Simulation summary

Calculations on CaSc2Te4 (space group C2/m) with DFT (r2SCAN) yield a ΔE_f of -1.58 eV per atom.

With DFT (r2SCAN), we obtain for IrIn2 (space group Fddd) a ΔE_f of -0.25 eV per atom.